Simulation summary

[DFT-r2SCAN] CaBiO2Cl in P21/m: average self-force constant of Ca = 118 N/m, average self-force constant of Bi = 259 N/m, average self-force constant of O = 167 N/m, average self-force constant of Cl = 40 N/m
[r2SCAN+rVV10] rhombohedral Cs3Ho2Br9 in R-3c, #167: average self-force constant of Cs = 18 N/m, average self-force constant of Ho = 159 N/m, average self-force constant of Br = 56 N/m
[r2SCAN+rVV10] Pt2IrO6 in C2/m: average self-force constant of Pt = 682 N/m, average self-force constant of Ir = 621 N/m, average self-force constant of O = 268 N/m
[DFT-r2SCAN] monoclinic Mg2Ge2As3P in C2, #5: average self-force constant of Mg = 96 N/m, average self-force constant of Ge = 189 N/m, average self-force constant of As = 154 N/m, average self-force constant of P = 164 N/m
[r2SCAN+rVV10] orthorhombic Sr2GaAlSe5 in Cmc21, #36: average self-force constant of Sr = 73 N/m, average self-force constant of Ga = 165 N/m, average self-force constant of Al = 105 N/m, average self-force constant of Se = 106 N/m
[DFT-r2SCAN] orthorhombic Mg3CrN4 in Pmn21, #31: average self-force constant of Mg = 167 N/m, average self-force constant of Cr = 713 N/m, average self-force constant of N = 280 N/m
[DFT-r2SCAN] orthorhombic La5Ge2C2 in Pbam, #55: average self-force constant of La = 95 N/m, average self-force constant of Ge = 72 N/m, average self-force constant of C = 260 N/m
[r2SCAN+rVV10] CsCl-type KBr: average self-force constant of K = 26 N/m, average self-force constant of Br = 33 N/m